{"formula": "a-In–Ga–Zn–O with cation ratio In:Ga:Zn = 10:1:1", "case": "In atom (neighbours O at 2.04, 2.07, 2.10 and 2.31 Å; H at 1.89 Å; nearest metal In at 3.19 Å; 1.89 Å from the defect) at an O vacancy holding two H (charge 0; as two H on metals; the missing O was bonded to 2 In, 1 Ga and 1 Zn; nearest metals Ga at 2.2 Å, Zn at 2.2 Å, In at 2.2 Å, In at 2.3 Å and In at 3.6 Å)", "xc": "LAK ΔSCF on r²SCAN geometries", "remark": "not checked against measurements; a learned potential made the glass", "ΔEB(In 3d) with respect to the pristine-film In average [eV]": -0.28}
{"formula": "clean Ru(0001) surface", "case": "reaction TiCl4 → TiCl3* + Cl* at a full inhibitor layer of (dimethylamino)trimethylsilane (bound by SiMe3(NMe2) → SiC5H14N* + ½ H2; 1.9 per nm²), less one molecule per cell,, 1.57 nm² cell", "xc": "rev-vdW-DF2//r²SCAN+rVV10", "remark": "not checked against measurements", "ΔEr for forming the adsorbed products from the non-interacting reactants [eV]": -2.67}
{"formula": "gas-phase atomization of SbCl to Sb + Cl", "xc": "B2GP-PLYP-D3(BJ)//ωB97X-D3(BJ)", "remark": "not checked against measurements", "bond dissociation energy (BDE) at 0 K [eV]": 3.07}
{"formula": "SiH(OH)(CH3)(SiH3) + H2O → Si(OH)2(CH3)(SiH3) + H2 (in water)", "case": "undissociated molecules at 1 mol/L in pure water, no explicit solvent", "xc": "r²SCAN-D4/SMD//B3LYP-D4", "remark": "checked against only a few measurements", "reaction free energy at 25 °C [kJ mol⁻¹]": -89.0}
{"formula": "aqueous cleavage of the Si-Si bond of SiH(OH)-SiH2 in the ring SiH(OH)(SiH2)3 (a cluster model of amorphous silicon) by water", "case": "3 further explicit waters, in pure water, direct path with no adduct", "xc": "LC-ωPBE-D3(BJ)/SMD//B3LYP-D4", "remark": "this method missed its lab check", "ΔGRC relative to isolated reactants (T = 25 °C) [kJ mol⁻¹]": 15.9, "free energy of the first transition state (Si–O bond formation, Si–Si bond breaking and hydrogen transfer) with respect to the isolated reactants at 25 °C [kJ mol⁻¹]": 76.4, "relative Gibbs energy ΔG of the intermediate (bond cleaved, incoming group bound to the central atom, 25 °C, separated reactants as zero) [kJ mol⁻¹]": 33.5, "ΔG‡ of TS2 (2 H transfers) measured from the separated reactants at 25 °C [kJ mol⁻¹]": 33.5, "Gibbs free energy of the product complex relative to the separated reactants at 25 °C [kJ mol⁻¹]": -122.9}
{"formula": "Al(111) surface carrying 7.3 adsorbed fluorine atoms per nm², with no termination before adsorption", "case": "removal of one surface atom as AlF(g), 0.83 nm² cell", "xc": "RPBE//r²SCAN+rVV10", "remark": "not checked against measurements; a rebuilt layer, which a real surface needn't reach; an upper bound", "removal energy at the easiest site found, with any ligands taken from the surface [eV]": 1.82}
{"formula": "Ge-Sn scission intermediate (GeSn model cluster: GeH3-SnH3, etchant: F⁻, solvent: water)", "case": "3 further explicit waters, etchant at 1 mol/L, direct path with no adduct; at this point: with the bond broken and a new group on the center", "xc": "B3LYP-D4/C-PCM", "internuclear distance of the scissile Ge–Sn bond to the leaving group [Å]": 4.426}
{"formula": "Y4PdGa12", "sg": "Im-3m", "case": "r2SCAN structure", "xc": "r²SCAN + SOC + Boltzmann transport with a constant relaxation time", "remark": "the same calculation in r2SCAN missed its lab check on Hall coefficients for a constant mean free path", "normal Hall coefficient at 295 K (low field, negative for n-type conduction) [×10⁻¹⁰ m³/C]": 4.04}
{"formula": "commensurately strained In0.5Al0.5As on (001) In0.5Ga0.5As", "case": "As atom (bonded to 2 Al at 2.48 Å and 2 In at 2.62 Å; 8.1 Å into the In0.5Al0.5As from the interface) in a stack", "xc": "PBEsol ΔSCF on HSE06 geometries", "remark": "atoms' shifts narrowly missed their lab check; one small model of the interface; the alloy is an ordered stand-in; includes this model's interface dipole", "As 3d core-electron binding energy shift (ΔCEBE), with the In0.5Ga0.5As interior average set to zero [eV]": -0.04, "As 3d XPS shift (initial-state part, referenced to the average peak position inside the In0.5Ga0.5As) [eV]": -0.17, "screening contribution to the As 3d binding energy shift relative to the average in the In0.5Ga0.5As interior [eV]": 0.13}
{"formula": "regular O site near the interface between amorphous InGa3Zn2O8 and amorphous Al2O3 on top of it", "case": "0.8 Å into the amorphous InGa3Zn2O8 from interface 2, total charge +1, reaction: O-H → H on another O, sought towards the channel's middle", "xc": "HISS", "remark": "one path at one site in one model; an end point may not be fully relaxed; a higher saddle may be missing; the path dips below its start; the reactants have a lower arrangement; not checked against measurements", "forward reaction barrier [eV]": 0.20}
{"formula": "amorphous InGaZnO4 of low density (4.75 g/cm³)", "case": "Ga atom (bonded to 4 O; 3.53 Å from the defect) at interstitial H (charge +1; as a hydroxyl; nearest metals Ga at 2.5 Å, In at 2.8 Å, In at 2.9 Å, In at 3.0 Å and In at 3.0 Å)", "xc": "r2SCAN", "remark": "such values missed their lab check; a learned potential made the glass; includes a lasting rearrangement of the glass", "⁷¹Ga quadrupole coupling C_Q (eQV_zz/h) [MHz]": 25.4, "electric field gradient asymmetry parameter": 0.61}
{"formula": "germanium", "case": "substitutional Cu, net spin 2 μB at charge -1 and 1 μB at charge -2", "xc": "DD-r²SCAN", "remark": "the spin is unsure; depends on the cell's size; such barriers missed their lab check, and real ones can be far lower", "ΔEb for e⁻ capture (Marcus), initial charge state -1 [eV]": 0.49, "nonradiative hole capture barrier in the Marcus approximation, charge state -2 before capture [eV]": 0.58}
{"formula": "monoclinic (P21/c) ZrO2 with Gd on 3.12% of the cation sites, Sc on 3.12% of the cation sites and compensating vacancies on 1.56% of the O sites", "case": "stress-free, one quasi-random Zr30GdScO63 cell", "xc": "HSE06 on r²SCAN+rVV10 geometries", "remark": "not checked against measurements; 4f levels left out", "theoretical band gap (counting any defect levels) [eV]": 5.1}
{"formula": "clean (100)-oriented TiN surface", "case": "reaction [C6H5N]H* + Ru(EtCp)(dmpd) → [C6H5N]Ru(EtCp)* + Hdmpd (Ru(EtCp)(dmpd) = (2,4-dimethylpentadienyl)(ethylcyclopentadienyl)ruthenium) at a full inhibitor layer of aniline (bound by aniline → C6H6N* + ½ H2; 4.5 per nm²), less one molecule per cell,, 1.78 nm² cell, gas at 10 Pa", "xc": "transition-state theory on rev-vdW-DF2//r²SCAN+rVV10", "remark": "not checked against measurements; from a constrained structure, not a true saddle; its electronic state is in doubt; the final products' energy is unknown; with estimated vibrations", "lg(r_net / s⁻¹) per site, competing pathways excluded, T = 150 °C": -51.9, "lg(r_net / s⁻¹) per site, competing pathways excluded, T = 250 °C": -42.3, "lg(r_net / s⁻¹) per site, competing pathways excluded, T = 350 °C": -35.7}
{"formula": "rutile-type TiO2 with 4 Hf substituted for Ti per 8 formula units", "case": "one quasi-random cell, stress-free, space group Cm", "xc": "HSE06 on r²SCAN+rVV10 geometries", "remark": "not checked against measurements", "theoretical band gap [eV]": 4.0}
{"formula": "atomic Cl adsorbed on hydroxylated bixbyite Y2O3(111), with 3.1 bridging OH per nm²", "case": "coverage 0.52 per nm²", "xc": "HSE06-D3//r²SCAN+rVV10", "remark": "not checked against measurements; the gap nearly closes, so it's sensitive to the cell and method", "E_slab+ads − E_slab − E_ads,free [eV]": -2.13, "adsorption energy using one-half the total energy of free Cl2 as the zero [eV]": -0.81}
{"formula": "OH-terminated amorphous SiO2 (4.1 OH nm⁻²)", "case": "F atom (bonded to B; accepting 2 H bonds from O) of intact adsorbed BF3, coverage 0.69 per nm²", "xc": "PBEsol ΔSCF on r²SCAN+rVV10 geometries", "remark": "its lab check passed, but had no case like this; one small patch, and a learned potential made the glass; the surface is metastable, as it has a lower form; at best metastable, as a reacted form is lower", "F 1s XPS peak position on a binding-energy scale zeroed at the adsorbate-free surface's vacuum level and calibrated with one measured line [eV]": 692.36}
{"formula": "freestanding HfO2 membrane with (-111) faces and 5 cation layers, derived from the monoclinic P21/c polymorph", "case": "with 3 HCl taken up on each face per 44 Å² cell", "xc": "r²SCAN+rVV10", "remark": "not checked against measurements", "effective coordination number (ECoN) of cation layer 1, counted from the surface (average of the two surfaces)": 6.7, "effective coordination number (ECoN) of cation layer 2, counted from the surface (average of the two surfaces)": 6.7, "effective coordination number (ECoN) of cation layer 3, counted from the surface (average of the two surfaces)": 6.7}
{"formula": "S substituting for one Si atom at a depth of 2.5 Å in Si-terminated tetragonal MoSi2(112)", "xc": "rev-vdW-DF2", "height of the sulfur atom over the uppermost atoms of the pristine surface [Å]": -2.47, "shift of S from its lattice site [Å]": 0.07, "nearest-neighbor S–Mo distance [Å]": 2.51, "nearest-neighbor S–Si distance [Å]": 2.62, "S Bader charge [e]": -0.81, "largest atomic displacement in the host lattice [Å]": 0.30}
{"formula": "gas-phase dissociation ZnCl(NEtMe)⁺ → ZnCl⁺ + NEtMe", "xc": "ωB97M-V//ωB97X-D3(BJ)", "remark": "not checked against measurements", "dissociation energy (T = 0 K) [eV]": 3.97}
{"formula": "am-In2O3", "case": "O atom (bonded to 4 In at 2.11 to 2.59 Å) (the lower in coupling of 2 such), defect-free, quenched sample 4", "xc": "r²SCAN with semicore states", "remark": "such values missed their lab check; a learned potential made the glass", "C_Q (e²qQ/h) of ¹⁷O [MHz]": -3.01}
{"formula": "P21/c monoclinic phase of HfO2 with Ti dopants occupying 18.8% of cation sites", "case": "stress-free, one quasi-random Hf26Ti6O64 cell", "xc": "r²SCAN+rVV10", "remark": "not checked against measurements", "theoretical band gap (counting any defect levels) [eV]": 3.3}
{"formula": "amorphous indium gallium zinc oxide (In:Ga:Zn = 2:3:1 in atomic ratio) with interstitial fluorine", "case": "charge -1, as a fluoride ion, with F bonded to Ga at 1.91 Å, Zn at 2.02 Å, Zn at 2.05 Å", "xc": "r2SCAN", "remark": "a learned potential made the glass", "wavenumber of the highest harmonic normal mode of the defect in a frozen host [cm-1]": 478, "net atomic charge of that F from Bader analysis [e]": -0.80}
{"formula": "peroxo species hosting self-trapped holes (charge state +2) in amorphous In-Ga-Zn-O (cation composition 1:4:1)", "case": "on atoms within a few Å of an O site at the top of the valence band, originally bonded to Ga at 1.86 Å, Zn at 2.01 Å, Zn at 2.03 Å, Zn at 2.19 Å", "xc": "r2SCAN", "remark": "a learned potential made the glass; not checked against measurements, and a related check on crystals missed; one site in one model; the holes would rather be in the valence band", "(+2/0) charge transition level below the CBM [eV]": 1.84, "(+2/0) charge transition level above the VBM [eV]": -0.01}